AlB6N7 [C2], neutral H in an interstitial position, relative to the pure elements, supercell of 56 atoms / PBEsol / defect formation energy: 4.00 eV
TaCo2 [Fd-3m], Li replacing Ta, 1 out of 8 / PET-OMat-S (machine-learned potential) / substitution energy: 0.95 eV